Computed values

a-Si3N4 slab terminated by NH2 (4.3 nm⁻²) and NH (4.3 nm⁻²), reaction N-H* + PH3 → N-PH2* + H2, lateral cell area: 1.16 nm²
functional: r²SCAN+rVV10
remark: its edge-sharing tetrahedra may be unusually reactive; one patch of a glass that a learned potential made; the slab has a lower form
bond distance of the new P-N bond in the final state: 1.71 Å